Simulation summary

cubic GaAs, Bi on the Ga site, neutral by HSE06 (remark: from a small supercell, whose images affect the defect strongly) => distance between Bi and its 4 nearest As neighbours 2.77 Å, stretching force constant between bismuth and each of its 4 nearest arsenic atoms 5.8 eV/Å²